| formula | system | functional | remark | result |
|---|---|---|---|---|
| Si0.5Ge0.5(100)-(2×1):F (one F per dimer atom) | etch step (*Si)SiF3 + *Ge-F → *Si-*Ge + SiF4(g), where the two that stay were already bonded before the step (SiF4 leaving, with a neighbour's F; once the site has reacted with 2 F2), Si–F = 1.56/1.58/1.60 Å and Si–Si = 2.33 Å at the reacting Si before scission of its 2.33 Å bond, 1.22 nm² supercell | transition-state theory on RPBE//r2SCAN+rVV10 | r2SCAN+rVV10 missed its lab check on barriers; one random arrangement of the alloy | log10(k/s⁻¹) for barrier crossing at 25 °C -0.6; log10(k/s⁻¹) for barrier crossing at 250 °C 5.1; log10(k/s⁻¹) for barrier crossing at 600 °C 8.1 |
| β-phase Si3N4(0001) at coverages of 6.0 NH2 nm⁻² and 6.0 NH nm⁻² | reaction N-Zr(NH2)(NMe2)2* + NH3 → N-Zr(NH2)2(NMe2)* + HNMe2 (co-reactant's ligand exchange; following N-H* + Zr(NMe2)4 → N-Zr(NMe2)3* + HNMe2 and then N-Zr(NMe2)3* + NH3 → N-Zr(NH2)(NMe2)2* + HNMe2; the grafted Zr is bonded to one NH and one NH2 of the surface), calculated in a cell of 1.50 square nanometers | transition-state theory on RPBE//r2SCAN+rVV10 | r2SCAN+rVV10 missed its lab check on barriers | lg(k/s⁻¹) for passage over the barrier from the adsorbed state at 300 °C 7.3 |
| hydroxylated α-cristobalite SiO2(101) with 4.9 single silanols per nm² | reaction O-SiH2(NEt2)* + O3 → O-SiH(NEt2)(OOOH)* (oxidant's insertion; following O-H* + SiH2(NEt2)2 → O-SiH2(NEt2)* + HNEt2; the grafted Si is bonded to one O of the surface), cell cross-section 1.63 nm² parallel to the surface | transition-state theory on rev-vdW-DF2//r2SCAN+rVV10 | not checked against measurements; a lower path may exist; one determinant describes ozone poorly | common logarithm of the rate constant in s⁻¹ for the adsorbed reactant to cross the barrier at 300 °C 10.1; common logarithm of the rate constant in s⁻¹ for the adsorbed reactant to cross the barrier at 400 °C 10.6 |
| clean InP(110) | reaction AsH3(g) → AsH2* + H* (dissociative adsorption; AsH2 goes to the In atom and H to the P atom) at two top atoms that face each other across a trough (bare In and bare P), 1.47 nm² cell | transition-state theory on r2SCAN+rVV10 | this method missed its lab check on barriers | lg(k/s⁻¹) for passage over the barrier from the adsorbed state at 400 °C 10.6; lg(k/s⁻¹) for passage over the barrier from the adsorbed state at 550 °C 10.9; lg(k/s⁻¹) for passage over the barrier from the adsorbed state at 700 °C 11.1 |
| bare Ge(100), with buckled dimers (p(2×2)) | reaction AlMe2* → AlMe* + Me* (further dissociation; following AlMe3 → AlMe2* + Me*; the grafted Al is bonded to two Ge of the surface), 1.28 nm² cell | transition-state theory on rev-vdW-DF2//r2SCAN+rVV10 | not checked against measurements | log10 of the rate constant in s⁻¹ at 100 °C 2.5; log10 of the rate constant in s⁻¹ at 200 °C 4.5; log10 of the rate constant in s⁻¹ at 300 °C 5.9; log10 of the rate constant in s⁻¹ at 400 °C 6.8 |
| hydroxylated monoclinic HfO2(-111), with 2.3 terminal OH and 2.3 bridging OH per nm² | reaction O-H* + GeCl4 → O-GeCl3* + HCl (first ligand exchange), 1.31 nm² cell | transition-state theory on HSE06-D3(BJ)//r2SCAN+rVV10 | r2SCAN+rVV10 missed its lab check on barriers; other bonds change too; the products lie above the transition state; the saddle may be that of another motion | lg(k/s⁻¹) from an intermediate at 100 °C -1.8; lg(k/s⁻¹) from an intermediate at 200 °C 1.5; lg(k/s⁻¹) from an intermediate at 300 °C 3.6; lg(k/s⁻¹) from an intermediate at 400 °C 5.1 |
| bare rutile SnO2(110) | etch step *OH + *OH → *O + H2O(g) (H2O forming from OH and a neighbouring OH; once the site has reacted with 2 HCl), 1.29 nm² cell | transition-state theory on HSE06-D3(BJ)//r2SCAN+rVV10 | not checked against measurements; sensitive to the slab's thickness; the initial surface may have a lower form; the products lie above the transition state | log10(k/s⁻¹) for barrier crossing at 25 °C -24.3; log10(k/s⁻¹) for barrier crossing at 250 °C -8.1; log10(k/s⁻¹) for barrier crossing at 600 °C 0.6 |
| GaSb (110) surface, otherwise clean | reaction CH3* + H* → CH4(g) (recombinative desorption) at two bonded surface atoms (Ga-CH3 and Sb-H), cell cross-section 1.58 nm² parallel to the surface | transition-state theory on RPBE//r2SCAN+rVV10 | r2SCAN+rVV10 missed its lab check on barriers | log10 of the rate constant in s⁻¹ at 400 °C 3.4; log10 of the rate constant in s⁻¹ at 550 °C 5.2; log10 of the rate constant in s⁻¹ at 700 °C 6.4 |